crystal	space group	method	monolayer electron affinity [eV]	layer thickness z_max − z_min from atomic coordinates [angstrom]	layer strain upon isolation from the bulk [%]	stacking period per layer in the parent crystal [angstrom]	minimum interlayer atom–atom distance [angstrom]
rhombohedral Ca1 I1 P1 Zn1	R3̄m	r²SCAN+rVV10	4.42	10.56	0.0	14.07	4.24